Simulation summary

* Rb2Zn2OS2 (No. 12), neutral O self-interstitial, 28-atom simulation cell, with respect to the elemental phases: DFT (PBEsol) formation energy -0.69 eV